Computed values

When HfCo2B2 [I4/mmm] is calculated with r2SCAN+SOC, the near-Fermi-level density of states (DOS, window half-width ≈ 0.4 eV) is 0.387 states/eV per atom.
When the ScCoTiSi2(010) surface [C2/m] (5.8 Å thick film) is calculated with HSE03 (remark: doubtful: it includes the strain energy of another functional's geometry), the surface energy γ is 2.36 J m-2.
We ran DFT (PBEsol) on a molybdenum-for-gallium substitution (site 2 of 2) in CaGa4O7 [C2/c] (1 of 16 replaced) (remark: doubtful) and found that its substitution energy is 3.25 eV.
When a sheet of ordered InTe0.5Se0.5 [P-3m1] (2-layer-thick film) is calculated with r2SCAN+D3(BJ), the energy of cleavage is 0.25 J m-2.